tetragonal BeTe(110) surface in No. 136 by r2SCAN -> surface energy per unit area 0.35 J/m2
hexagonal WSeS in No. 187, carriers: electrons by a model fitted to full electron-phonon transport (PBEsol, on bands fitted to HSE06's, with spin-orbit coupling) -> n-type PF_max (averaged over directions, model fitted to full electron-phonon matrix elements) 45 μW/(cm K²)
cubic CsAuSiTe3 in No. 198 by r2SCAN+rVV10 -> net spin moment 0.00 Bohr magnetons per atom
InAlP2 in I-42d, temperature: 300, bands: hse06, carriers: holes, doping: 19 by perturbation theory (r2SCAN) -> high-frequency dielectric constant ε∞ used in the AMSET calculation 8.3
rhombohedral KDyTe2 in No. 166 by r2SCAN+rVV10 -> rigidity modulus 21 GPa, modulus of elasticity 52 GPa
trigonal ordered BeSe0.5S0.5 in No. 156 by HSE06 -> net spin moment 0.00 Bohr magnetons per atom
orthorhombic ZnTcO3 in No. 29 by r2SCAN -> volume per atom 10.5 Å³/atom
hexagonal Zr5Sb3 in No. 193 by r2SCAN -> E_form -0.77 eV/atom